DFT results

## bare (0001)-oriented β-Si3N4 surface, surface Si atom (bonded to 3 N, and to I of the adsorbate; 0.2 Å below the adsorbate-free surface's top heavy atom) beside reacted SiH2I2 (split into H2ISi (on N and Si) and I (on Si)), adsorption density 0.67 nm⁻²
r2SCAN+rVV10 results
remark: the surface is metastable, as it has a lower form; other products may be lower
smallest bond length d(Si–N): 1.73 Å
maximum bond distance r_max(Si–N): 1.78 Å
surface–adsorbate Si–I bond length: 2.44 Å